Calculated properties

cubic InN by HSE06 hybrid DFT -> computed bandgap 0.40 eV [observed: band gap = 0.61 eV (zincblende, direct)]
(1 0 0) RuCoGeSi surface (P21), t_film = 13.9 Å by DFT (PBE) -> computed bandgap 0.00 eV